Simulation summary

We ran r2SCAN+rVV10//rev-vdW-DF2 on adsorbed CHCHCCHCH on Ni(111) (remark: the same calculation in rev-vdW-DF2 missed its lab check) and found that its formation energy (reference species: CH4(g), H2(g)) is 5.59 eV. When the O(N)-Y(Al) associate in AlN (in its lowest form at each charge) is calculated with r2SCAN (remark: not checked against measurements), the lowest principal value of the force dipole tensor at defect charge q = -1, Fermi level at the top of the valence band (positive when it dilates the crystal) is 14.8 eV, the elastic dipole tensor, middle principal component, q = -1, EF at VBM, positive if the defect expands the lattice is 27.6 eV and the largest principal value of the elastic dipole tensor in charge state -1 with the Fermi level at the VBM (positive for lattice expansion) is 28.8 eV. We ran B3LYP-D4/C-PCM with no outer waters on [SiO2(C6H5O)(OH)]²⁻ dissolved in water (tetrahedral, singlet, ligand bound by 1 phenolic O; ligand, in any protonation state: phenolate) and found that its harmonic frequency of the highest-energy normal mode is 3814 cm^-1. When orthorhombic HfO2 (Pbcn, nonpolar) with cation substitution levels of 12.5% Al and 6.25% Ce and a compensating O-site vacancy fraction of 3.12% (stress-free, one quasi-random Hf26Al4Ce2O62 cell) is calculated with r2SCAN (remark: not checked against measurements), the shortest pseudocubic lattice parameter is 4.905 angstrom, the pseudocubic lattice parameter bpc, with apc ≤ bpc ≤ cpc is 5.190 angstrom and the maximum pseudocubic lattice parameter is 5.650 angstrom.